First-principles data

| crystal | system | functional | remark | result |
|---|---|---|---|---|
| amorphous indium gallium oxide with an atomic In:Ga ratio of 3:1 | O atom (bonded to 3 In; 3.90 Å from the defect) at interstitial H (charge -1; as a hydroxyl; nearest metals Ga at 2.3 Å, In at 2.7 Å, In at 2.8 Å, In at 2.9 Å and In at 3.1 Å) | HSE06 on r2SCAN geometries | such values missed their lab check; a learned potential made the glass; metals trap two of the electrons, and in HSE06 such forms are almost never as stable as charge +1; includes a lasting rearrangement of the glass | NQCC C_Q for ¹⁷O -3.51 MHz |
| amorphous gallium zinc oxide with an atomic Ga:Zn ratio of 1:2 | O atom (bonded to 4 Zn; 3.83 Å from the defect) at an O vacancy with one H 3.8 Å away (charge -1; as H on metal; the missing O was bonded to 2 Ga and 1 Zn; the metals nearest to the vacant site are Zn at 1.7 Å, Ga at 1.8 Å, Zn at 2.1 Å, Zn at 2.4 Å and Zn at 2.8 Å) | HSE06 on r2SCAN geometries | such values missed their lab check; a learned potential made the glass; metals trap two of the electrons, and in HSE06 such forms are almost never as stable as charge +1 | NQCC C_Q for ¹⁷O 2.56 MHz |
| non-crystalline In–Ga–Zn oxide with [In]:[Ga]:[Zn] = 1:1:4 | O atom (bonded to 1 Ga and 3 Zn; 3.12 Å from the defect) at an O vacancy (charge 0; the missing O was bonded to 1 In and 3 Zn; nearest metals Zn at 1.5 Å, Zn at 1.6 Å, Zn at 1.6 Å, In at 2.4 Å and Zn at 3.6 Å) | LAK on r2SCAN geometries | such values missed their lab check; a learned potential made the glass | NQCC C_Q for ¹⁷O -2.09 MHz |
| amorphous indium zinc oxide with an atomic In:Zn ratio of 1:3 | O atom (bonded to 4 Zn; 3.70 Å from the defect) at interstitial H (charge -1; as a hydroxyl; nearest metals In at 2.4 Å, In at 2.5 Å, Zn at 2.6 Å, Zn at 2.8 Å and In at 3.0 Å) | LAK on r2SCAN geometries | such values missed their lab check; a learned potential made the glass; it may ionize in a larger cell; metals trap two of the electrons, and in HSE06 such forms are almost never as stable as charge +1 | NQCC C_Q for ¹⁷O 2.95 MHz |
| non-crystalline In–Ga–Zn oxide with [In]:[Ga]:[Zn] = 3:1:1 | O atom (neighbours Ga at 2.04 Å (which has 5 O), In at 2.14 Å (5 O), Zn at 2.18 Å (4 O), In at 2.29 Å (6 O); 2.96 Å from the defect) at an O vacancy (charge +2; the missing O was bonded to 4 In; nearest metals In at 2.2 Å, In at 2.6 Å, In at 2.7 Å, In at 3.1 Å and In at 3.6 Å) | r2SCAN | such values missed their lab check; a learned potential made the glass | NQCC C_Q for ¹⁷O -2.85 MHz; electric-field-gradient (EFG) asymmetry η 0.77 |
| non-crystalline In–Ga–Zn oxide with [In]:[Ga]:[Zn] = 2:3:1 | O atom (bonded to 2 In and 2 Ga; 2.46 Å from the defect) at interstitial H (charge -1; as H on metal; nearest metals Ga at 1.9 Å, Ga at 2.0 Å, In at 2.0 Å, Zn at 2.6 Å and In at 3.3 Å) | r2SCAN | such values missed their lab check; a learned potential made the glass; usually not the lowest form at this charge | NQCC C_Q for ¹⁷O -3.37 MHz; electric-field-gradient (EFG) asymmetry η 0.79 |
| amorphous gallium zinc oxide with an atomic Ga:Zn ratio of 1:1 | O atom (bonded to 4 Zn; 1.65 Å from the defect) at interstitial H (charge +1; as a hydroxyl; nearest metals Ga at 2.4 Å, Zn at 2.6 Å, Zn at 2.6 Å, Ga at 2.6 Å and Zn at 2.7 Å) | HSE06 on r2SCAN geometries | such values missed their lab check; a learned potential made the glass | NQCC C_Q for ¹⁷O 2.45 MHz |
| non-crystalline In–Ga–Zn oxide with [In]:[Ga]:[Zn] = 5:1:6 | O atom (bonded to 3 In and 1 Zn; 2.50 Å from the defect) at an O vacancy with one H 2.0 Å away (charge -1; as H on metal; the missing O was bonded to 1 In, 1 Ga and 1 Zn; the metals nearest to the vacant site are Zn at 1.6 Å, Ga at 1.7 Å, In at 2.3 Å, Zn at 3.4 Å and In at 3.4 Å) | HSE06 on r2SCAN geometries | such values missed their lab check; a learned potential made the glass; it may ionize in a larger cell; metals trap two of the electrons, and in HSE06 such forms are almost never as stable as charge +1 | NQCC C_Q for ¹⁷O -1.49 MHz |
| non-crystalline In–Ga–Zn oxide with [In]:[Ga]:[Zn] = 1:4:1 | O atom (bonded to 1 In, 2 Ga and 1 Zn at 1.89 to 2.26 Å), pristine, quenched model 4 | LAK on r2SCAN geometries | such values missed their lab check; a learned potential made the glass | NQCC C_Q for ¹⁷O 2.53 MHz |
| non-crystalline In–Ga–Zn oxide with [In]:[Ga]:[Zn] = 1:2:1 | O atom (bonded to 1 In and 3 Zn; 3.89 Å from the defect) at interstitial H (charge +1; as a hydroxyl; nearest metals Ga at 2.3 Å, In at 2.6 Å, Ga at 2.8 Å, Ga at 2.8 Å and Ga at 2.9 Å) | r2SCAN | such values missed their lab check; a learned potential made the glass | NQCC C_Q for ¹⁷O -2.53 MHz; electric-field-gradient (EFG) asymmetry η 0.37 |
| amorphous indium gallium oxide with an atomic In:Ga ratio of 1:1 | O atom (bonded to 2 In and 1 Ga; 3.61 Å from the defect) at an O vacancy (charge +2; the missing O was bonded to 1 In and 2 Ga; nearest metals Ga at 2.2 Å, Ga at 2.3 Å, In at 2.5 Å, Ga at 2.8 Å and Ga at 3.6 Å) | r2SCAN | such values missed their lab check; a learned potential made the glass | NQCC C_Q for ¹⁷O 3.94 MHz; electric-field-gradient (EFG) asymmetry η 0.64 |
| amorphous InGaZnO$_4$ | O atom (bonded to 1 In, 1 Ga and 1 Zn; 3.70 Å from the defect) at interstitial H (charge +1; as a hydroxyl; nearest metals Zn at 2.6 Å, In at 2.6 Å, Ga at 2.6 Å, In at 2.7 Å and Zn at 2.8 Å) | HSE06 on r2SCAN geometries | such values missed their lab check; a learned potential made the glass; includes a lasting rearrangement of the glass | NQCC C_Q for ¹⁷O 4.89 MHz |
| amorphous gallium zinc oxide with an atomic Ga:Zn ratio of 5:1 | O atom (bonded to 2 Ga and 1 Zn at 1.79 to 2.00 Å), pristine, quenched model 8 | LAK on r2SCAN geometries | such values missed their lab check; a learned potential made the glass | NQCC C_Q for ¹⁷O 5.31 MHz |
| non-crystalline In–Ga–Zn oxide with [In]:[Ga]:[Zn] = 2:1:2 | O atom (bonded to 1 In and 3 Zn at 2.00 to 2.19 Å), pristine, quenched model 7 | r2SCAN with semicore states | such values missed their lab check; a learned potential made the glass | NQCC C_Q for ¹⁷O -2.55 MHz |
| amorphous In-Zn oxide (In:Zn = 5:1) | O atom (bonded to 3 In and 1 Zn; 2.96 Å from the defect) at an O vacancy with one H 2.8 Å away (charge -1; as H on metal; the missing O was bonded to 3 In; the metals nearest to the vacant site are In at 1.5 Å, In at 1.9 Å, In at 2.3 Å, In at 2.8 Å and In at 3.4 Å) | r2SCAN | such values missed their lab check; a learned potential made the glass; metals trap two of the electrons, and in HSE06 such forms are almost never as stable as charge +1 | NQCC C_Q for ¹⁷O -2.91 MHz; electric-field-gradient (EFG) asymmetry η 0.84 |
| non-crystalline In–Ga–Zn oxide with [In]:[Ga]:[Zn] = 1:3:6 | O atom (bonded to 4 Zn; 2.58 Å from the defect) at an O vacancy holding one H (charge -1; as H on metal; the missing O was bonded to 1 Ga and 3 Zn; nearest metals Zn at 1.5 Å, Ga at 1.7 Å, Zn at 2.0 Å, Zn at 2.3 Å and Ga at 3.4 Å) | LAK on r2SCAN geometries | such values missed their lab check; a learned potential made the glass; metals trap two of the electrons, and in HSE06 such forms are almost never as stable as charge +1; the sign means little, as η is near 1 | NQCC C_Q for ¹⁷O -2.51 MHz |
| amorphous indium gallium oxide with an atomic In:Ga ratio of 2:1 | O atom (bonded to 3 In; to 4 In without the defect; 3.63 Å from the defect) at an O vacancy (charge +2; the missing O was bonded to 2 In and 2 Ga; nearest metals Ga at 2.3 Å, Ga at 2.3 Å, In at 2.4 Å, In at 2.4 Å and In at 3.6 Å) | HSE06 on r2SCAN geometries | such values missed their lab check; a learned potential made the glass | NQCC C_Q for ¹⁷O 4.22 MHz |
| amorphous In-Ga-Zn oxide (In:Ga:Zn = 2:1:3) | O atom (bonded to 2 In and 2 Zn; 3.47 Å from the defect) at an O vacancy (charge 0; the missing O was bonded to 2 In, 1 Ga and 1 Zn; nearest metals In at 1.7 Å, Zn at 1.9 Å, Ga at 2.1 Å, In at 2.7 Å and Zn at 3.7 Å) | r2SCAN | such values missed their lab check; a learned potential made the glass | NQCC C_Q for ¹⁷O 1.84 MHz; electric-field-gradient (EFG) asymmetry η 0.08 |
| amorphous gallium zinc oxide with an atomic Ga:Zn ratio of 1:5 | O atom (bonded to 2 Ga and 1 Zn; 3.68 Å from the defect) at an O vacancy (charge +2; the missing O was bonded to 1 Ga and 3 Zn; nearest metals Zn at 2.2 Å, Zn at 2.4 Å, Zn at 2.8 Å, Ga at 2.9 Å and Ga at 3.1 Å) | LAK on r2SCAN geometries | such values missed their lab check; a learned potential made the glass; includes a lasting rearrangement of the glass | NQCC C_Q for ¹⁷O 5.15 MHz |
| amorphous In$_2$O$_3$ | O atom (bonded to 4 In; 2.88 Å from the defect) at an O vacancy (charge +2; the missing O was bonded to 3 In; nearest metals In at 2.1 Å, In at 2.2 Å, In at 2.4 Å, In at 2.8 Å and In at 3.3 Å) | r2SCAN | such values missed their lab check; a learned potential made the glass | NQCC C_Q for ¹⁷O 2.61 MHz; electric-field-gradient (EFG) asymmetry η 0.71 |
| amorphous In-Zn oxide (In:Zn = 1:2) | O atom (bonded to 5 Zn; 3.61 Å from the defect) at interstitial H (charge +1; as a hydroxyl; nearest metals Zn at 2.4 Å, Zn at 2.5 Å, In at 2.7 Å, In at 2.7 Å and Zn at 3.0 Å) | HSE06 on r2SCAN geometries | such values missed their lab check; a learned potential made the glass | NQCC C_Q for ¹⁷O 3.05 MHz |
| amorphous Ga$_2$O$_3$ | O atom (bonded to 3 Ga; 2.59 Å from the defect) at an O vacancy holding two H (charge +2; as one H on metal and a hydroxyl; the missing O was bonded to 3 Ga; nearest metals Ga at 1.9 Å, Ga at 2.3 Å, Ga at 2.5 Å, Ga at 2.7 Å and Ga at 2.9 Å) | LAK on r2SCAN geometries | such values missed their lab check; a learned potential made the glass | NQCC C_Q for ¹⁷O 4.60 MHz |
| amorphous indium gallium oxide with an atomic In:Ga ratio of 1:2 | O atom (bonded to 2 In and 1 Ga; 3.88 Å from the defect) at interstitial H (charge -1; as a hydroxyl; nearest metals Ga at 2.5 Å, Ga at 2.5 Å, Ga at 2.5 Å, Ga at 2.6 Å and In at 2.8 Å) | HSE06 on r2SCAN geometries | such values missed their lab check; a learned potential made the glass; metals trap two of the electrons, and in HSE06 such forms are almost never as stable as charge +1; includes a lasting rearrangement of the glass | NQCC C_Q for ¹⁷O 4.44 MHz |
| amorphous indium zinc oxide with an atomic In:Zn ratio of 1:5 | O atom (bonded to 4 Zn; 3.36 Å from the defect) at interstitial H (charge +1; as a hydroxyl; nearest metals Zn at 2.3 Å, Zn at 2.4 Å, Zn at 2.5 Å, Zn at 2.6 Å and Zn at 3.1 Å) | HSE06 on r2SCAN geometries | such values missed their lab check; a learned potential made the glass; the sign means little, as η is near 1 | NQCC C_Q for ¹⁷O -2.08 MHz |
| amorphous indium gallium oxide with an atomic In:Ga ratio of 1:5 | O atom (bonded to 3 Ga; 3.65 Å from the defect) at an O vacancy holding one H (charge -1; as H on metal; the missing O was bonded to 3 Ga; nearest metals Ga at 1.7 Å, Ga at 1.8 Å, Ga at 2.2 Å, In at 3.2 Å and Ga at 3.4 Å) | r2SCAN | such values missed their lab check; a learned potential made the glass; metals trap two of the electrons, and in HSE06 such forms are almost never as stable as charge +1 | NQCC C_Q for ¹⁷O 5.02 MHz; electric-field-gradient (EFG) asymmetry η 0.66 |
| amorphous In-Ga-Zn oxide (In:Ga:Zn = 1:1:2) | O atom (bonded to 1 Ga and 2 Zn; 3.77 Å from the defect) at an O vacancy holding one H (charge -1; as H on metal; the missing O was bonded to 1 In, 1 Ga and 2 Zn; nearest metals In at 1.7 Å, Zn at 2.1 Å, Zn at 2.2 Å, Ga at 2.6 Å and Ga at 3.5 Å) | r2SCAN | such values missed their lab check; a learned potential made the glass; metals trap two of the electrons, and in HSE06 such forms are almost never as stable as charge +1 | NQCC C_Q for ¹⁷O 3.68 MHz; electric-field-gradient (EFG) asymmetry η 0.84 |
| amorphous indium zinc oxide with an atomic In:Zn ratio of 1:1 | O atom (bonded to 1 In and 3 Zn; 3.87 Å from the defect) at an O vacancy with one H 2.0 Å away (charge -1; as H on metal; the missing O was bonded to 3 In and 1 Zn; the metals nearest to the vacant site are Zn at 1.5 Å, In at 2.0 Å, In at 2.3 Å, In at 2.8 Å and In at 3.0 Å) | HSE06 on r2SCAN geometries | such values missed their lab check; a learned potential made the glass; it may ionize in a larger cell; metals trap two of the electrons, and in HSE06 such forms are almost never as stable as charge +1 | NQCC C_Q for ¹⁷O -2.62 MHz |
| amorphous In-Ga-Zn oxide (In:Ga:Zn = 4:1:1) | O atom (bonded to 4 In at 2.13 to 2.32 Å), defect-free, quenched sample 7 | LAK on r2SCAN geometries | such values missed their lab check; a learned potential made the glass | NQCC C_Q for ¹⁷O 2.18 MHz |
| non-crystalline In–Ga–Zn oxide with [In]:[Ga]:[Zn] = 3:1:2 | O atom (bonded to 3 In and 1 Ga; to 2 In and 1 Ga without the defect; 2.49 Å from the defect) at an O vacancy holding one H (charge -1; as H on metal; the missing O was bonded to 3 In and 1 Ga; nearest metals In at 2.0 Å, Ga at 2.1 Å, In at 2.2 Å, In at 2.2 Å and Zn at 3.3 Å) | HSE06 on r2SCAN geometries | such values missed their lab check; a learned potential made the glass; it may ionize in a larger cell; metals trap two of the electrons, and in HSE06 such forms are almost never as stable as charge +1; the sign means little, as η is near 1 | NQCC C_Q for ¹⁷O -2.60 MHz |
| non-crystalline In–Ga–Zn oxide with [In]:[Ga]:[Zn] = 10:1:1 | O atom (bonded to 4 In; 3.04 Å from the defect) at an O vacancy holding one H (charge -1; as H on metal; the missing O was bonded to 3 In; nearest metals In at 1.8 Å, In at 2.2 Å, In at 2.2 Å, In at 2.9 Å and In at 3.6 Å) | LAK on r2SCAN geometries | such values missed their lab check; a learned potential made the glass; it may ionize in a larger cell; metals trap two of the electrons, and in HSE06 such forms are almost never as stable as charge +1 | NQCC C_Q for ¹⁷O -2.70 MHz |
| non-crystalline In–Ga–Zn oxide with [In]:[Ga]:[Zn] = 1:3:2 | O atom (neighbours Zn at 1.84 Å (which has 3 O), Ga at 1.94 Å (5 O), In at 2.19 Å (6 O); 2.63 Å from the defect) at interstitial H (charge -1; as H on metal; nearest metals Zn at 1.8 Å, In at 2.0 Å, Zn at 2.0 Å, Ga at 3.1 Å and Zn at 3.6 Å) | r2SCAN | such values missed their lab check; a learned potential made the glass; usually not the lowest form at this charge; includes a lasting rearrangement of the glass; the sign means little, as η is near 1 | NQCC C_Q for ¹⁷O -4.02 MHz; electric-field-gradient (EFG) asymmetry η 0.94 |
| amorphous In-Ga-Zn oxide (In:Ga:Zn = 3:2:1) | O atom (bonded to 2 In and 1 Ga; to 3 In and 1 Ga without the defect; 2.73 Å from the defect) at an O vacancy holding two H (charge 0; as two H on metals; the missing O was bonded to 3 In and 1 Ga; nearest metals In at 2.1 Å, Ga at 2.2 Å, In at 2.4 Å, In at 2.4 Å and Ga at 3.7 Å) | HSE06 on r2SCAN geometries | such values missed their lab check; a learned potential made the glass | NQCC C_Q for ¹⁷O 4.40 MHz |